Simulation summary

Formula & System & Theory & Remark & net reaction energy E_rxn (reference: molecule in vacuum and empty glass matrix, negative values favorable) [eV] \\
\hline
amorphous SiBCN (hydrogen content 8 at.%, cell composition Si$_{28}$B$_{24}$N$_{54}$C$_{8}$H$_{10}$) & reaction Si-C + NH3 → Si-NH2 + H-C of one molecule with one Si-C bond, at one 1.93 Å bond picked for a low transition state, with the attacked Si bonded to 3 N and 1 C, and the leaving C to 2 B and 2 Si at angles of 95°, 112° and 129° to the bond & r2SCAN on r2SCAN+rVV10 geometries & the same calculation in r2SCAN+rVV10 missed its lab check on reaction energies; the glass is a bond-switching model; this glass's gap and easiest reactions may be those of defects & -0.35 \\